First-principles data

With EAM (force field), we obtain for MoPb₂ [P6₄22, No. 181] (-2.25% uniaxial strain along [1-100], other dimensions held) a total energy per atom referenced to zero strain of 5.908 meV per atom and a longitudinal stress in uniaxial tension (+) or compression (−) of -3.396 GPa. With LDA, we obtain for CCd₃S [Pmmm, No. 47] (remark: doubtful: it includes the strain energy of another functional's geometry) a formation enthalpy of 0.53 eV per atom. Calculations on GaAl3S4 [I-42m] with rev-vdW-DF2 yield a density of states N(E) averaged over approximately EF ± 0.2 eV of 0.056 states/eV per atom. With LDA, we obtain for Cu₂O₅Zn₃ [R3m, No. 160] (remark: doubtful) an average volume per atom of 11.2 Å³/atom. Calculations on AgCuIn₂Ni₂ [Amm2, No. 38] with PBEsol yield a lattice parameter a of 4.210 Å, a unit cell dimension b of 5.424 Å, a lattice constant c of 8.920 Å, a density of 8.452 g/cm³ and a mean nearest-neighbour distance of 2.521 Å. With LDA, we obtain for platinum disulphide (PtS₂) [P-3m1, No. 164] (+2% biaxial strain in the (0001) plane) a total energy per atom referenced to zero strain of 10.08 meV per atom and a mean in-plane stress (negative in compression) of 4.949 GPa. With HSE06@PBE, we obtain for wurtzite zinc monoselenide a calculated minimum direct band gap of 2.402 eV. Experimentally, it has a band gap of 2.83 eV (wurtzite). With PBEsol, we obtain for sodium manganese(III) oxide (NaMnO₂) [P2/c, No. 13] (-1.6% biaxial strain in the (010) plane) (remark: doubtful) an orientationally averaged effective hole mass (harmonic average) of 0.824 m_0.